Calculated properties

| Compound | Space group | Case | Method | Calculated largest E$_{g}$ near the Fermi energy [eV] | Calculated energy gap between occupied and unoccupied states [eV] |
|---|---|---|---|---|---|
| CaHOAt | C2/m, #12 | tellurium dopant on an astatine site (Te$_{\mathrm{At}}$), substitution level 1/8 | HSE06 hybrid DFT | 3.049 | 0.000 |